DFT results

Q: What does rev-vdW-DF2 give for Si(OH)(OtBu)3 adsorbed on bare Cu(111) (coverage 0.67 per nm², intact)?
A: The shortest O-Cu bond length between adsorbate and surface is 2.16 Å.